Calculated properties

compound  case  method  remark  result
amorphous InGaZnO_x (In/Ga/Zn molar ratio 3/2/1)  O atom (bonded to 2 In and 1 Zn; 2.55 Å from the defect) at an O vacancy (charge 0; the missing O was bonded to 1 Ga and 3 Zn; nearest metals Zn at 1.6 Å, Ga at 1.7 Å, Zn at 2.3 Å, Zn at 2.5 Å and In at 3.2 Å)  DFT (r2SCAN)  such values missed their lab check; a learned potential made the glass  quadrupole coupling C_Q of ¹⁷O 5.34 MHz; field-gradient asymmetry η 0.33
amorphous InGaZnO_x (In/Ga/Zn molar ratio 1/2/1)  O atom (bonded to 2 In, 1 Ga and 1 Zn; to 1 In, 1 Ga and 1 Zn without the defect; 2.70 Å from the defect) at interstitial H (charge -1; as H on metal; nearest metals Zn at 1.6 Å, Ga at 1.8 Å, Ga at 2.6 Å, Ga at 3.2 Å and In at 3.2 Å)  DFT (r2SCAN)  such values missed their lab check; a learned potential made the glass; usually not the lowest form at this charge; includes a lasting rearrangement of the glass  quadrupole coupling C_Q of ¹⁷O 6.38 MHz; field-gradient asymmetry η 0.59
amorphous In-Ga-Zn oxide (In:Ga:Zn = 4:1:1)  O atom (bonded to 4 In; 2.61 Å from the defect) at an O vacancy holding two H (charge 0; as two H on metals; the missing O was bonded to 3 In and 1 Zn; nearest metals In at 2.2 Å, Zn at 2.2 Å, In at 2.3 Å, In at 2.5 Å and Ga at 3.2 Å)  HSE06 on r2SCAN geometries  such values missed their lab check; a learned potential made the glass  quadrupole coupling C_Q of ¹⁷O 1.97 MHz
amorphous Ga-Zn mixed oxide with a molar Ga-to-Zn ratio of 1:2  O atom (neighbours Ga at 1.94 Å (which has 4 O), Zn at 1.99 Å (4 O), Zn at 2.04 Å (3 O), Ga at 2.10 Å (5 O); 2.61 Å from the defect) at interstitial H (charge -1; as H on metal; nearest metals Zn at 1.6 Å, Zn at 1.7 Å, Ga at 2.5 Å, Zn at 2.9 Å and Zn at 2.9 Å)  HSE06 on r2SCAN geometries  such values missed their lab check; a learned potential made the glass; usually not the lowest form at this charge; includes a lasting rearrangement of the glass  quadrupole coupling C_Q of ¹⁷O -2.50 MHz; field-gradient asymmetry η 0.21
amorphous In-Ga mixed oxide with a molar In-to-Ga ratio of 1:2  O atom (bonded to 3 Ga; 3.58 Å from the defect) at interstitial H (charge +1; as a hydroxyl; nearest metals Ga at 2.3 Å, Ga at 2.7 Å, In at 2.7 Å, Ga at 2.8 Å and Ga at 2.9 Å)  DFT (r2SCAN)  such values missed their lab check; a learned potential made the glass; includes a lasting rearrangement of the glass  quadrupole coupling C_Q of ¹⁷O -5.03 MHz; field-gradient asymmetry η 0.89
amorphous InGaZnO_x (In/Ga/Zn molar ratio 5/1/6)  O atom (bonded to 3 In; 2.62 Å from the defect) at interstitial H (charge -1; as H on metal; nearest metals Zn at 1.6 Å, In at 2.6 Å, Zn at 2.7 Å, Ga at 3.1 Å and Zn at 3.1 Å)  LAK on r2SCAN geometries  such values missed their lab check; a learned potential made the glass; usually not the lowest form at this charge; includes a lasting rearrangement of the glass  quadrupole coupling C_Q of ¹⁷O 4.73 MHz
amorphous InGaZnO4 (cooled at 3 K/ps)  O atom (neighbours In at 2.03 Å (which has 5 O), In at 2.13 Å (5 O), In at 2.20 Å (6 O); 2.76 Å from the defect) at an O vacancy (charge +2; the missing O was bonded to 1 In and 1 Ga; nearest metals In at 2.3 Å, Zn at 2.9 Å, Ga at 3.1 Å, In at 3.2 Å and In at 3.3 Å)  DFT (r2SCAN)  such values missed their lab check; a learned potential made the glass; includes a lasting rearrangement of the glass  quadrupole coupling C_Q of ¹⁷O 4.68 MHz; field-gradient asymmetry η 0.63
amorphous InGaZnO_x (In/Ga/Zn molar ratio 2/1/3)  O atom (bonded to 1 In, 1 Ga and 2 Zn at 1.93 to 2.13 Å), defect-free, melt-quenched sample 3  DFT (r2SCAN)  such values missed their lab check; a learned potential made the glass  quadrupole coupling C_Q of ¹⁷O 1.88 MHz; field-gradient asymmetry η 0.86
amorphous InGaZnO_x (In/Ga/Zn molar ratio 1/3/6)  O atom (bonded to 2 Ga; to 2 Ga and 1 Zn without the defect; 1.68 Å from the defect) at interstitial H (charge -1; as a hydroxyl; nearest metals Zn at 2.4 Å, Zn at 2.4 Å, Ga at 2.6 Å, In at 2.7 Å and Ga at 3.0 Å)  DFT (r2SCAN)  such values missed their lab check; a learned potential made the glass; metals trap two of the electrons, and in HSE06 such forms are almost never as stable as charge +1; includes a lasting rearrangement of the glass  quadrupole coupling C_Q of ¹⁷O -4.82 MHz; field-gradient asymmetry η 0.71
amorphous In-Ga mixed oxide with a molar In-to-Ga ratio of 1:1  O atom (neighbours In at 2.04 Å (which has 5 O), In at 2.07 Å (5 O), In at 2.10 Å (5 O); 2.58 Å from the defect) at an O vacancy (charge +2; the missing O was bonded to 3 In and 1 Ga; nearest metals In at 2.4 Å, In at 2.5 Å, Ga at 2.7 Å, In at 2.7 Å and Ga at 3.2 Å)  HSE06 on r2SCAN geometries  such values missed their lab check; a learned potential made the glass; the structure isn't a minimum in HSE06  quadrupole coupling C_Q of ¹⁷O 6.19 MHz; field-gradient asymmetry η 0.21
amorphous Ga-Zn mixed oxide with a molar Ga-to-Zn ratio of 2:1  O atom (bonded to 2 Ga and 1 Zn; 2.97 Å from the defect) at interstitial H (charge -1; as a hydroxyl; nearest metals Zn at 2.2 Å, Zn at 2.5 Å, Ga at 2.5 Å, Ga at 2.7 Å and Ga at 2.7 Å)  HSE06 on r2SCAN geometries  such values missed their lab check; a learned potential made the glass; the structure isn't a minimum in HSE06; metals trap two of the electrons; includes a lasting rearrangement of the glass  quadrupole coupling C_Q of ¹⁷O 5.65 MHz
amorphous In-Ga-Zn oxide (In:Ga:Zn = 3:1:2)  O atom (neighbours Ga at 1.93 Å (which has 4 O), Zn at 1.98 Å (4 O), In at 2.27 Å (5 O), In at 2.31 Å (6 O); 2.77 Å from the defect) at an O vacancy (charge +2; the missing O was bonded to 2 In, 1 Ga and 1 Zn; nearest metals In at 1.9 Å, Ga at 2.0 Å, In at 2.6 Å, In at 2.9 Å and Zn at 3.2 Å)  DFT (r2SCAN)  such values missed their lab check; a learned potential made the glass; includes a lasting rearrangement of the glass  quadrupole coupling C_Q of ¹⁷O 3.06 MHz; field-gradient asymmetry η 0.19